Calculated properties

Formula	Symmetry	Case	Method	Cell volume per atom [Å³/atom]
Zr2Pt2GaSb	I-42d, #122	under 2 GPa	hybrid DFT (HSE06)	20.3
MgHf3C4	Pm-3m, #221	-	hybrid DFT (HSE06)	12.5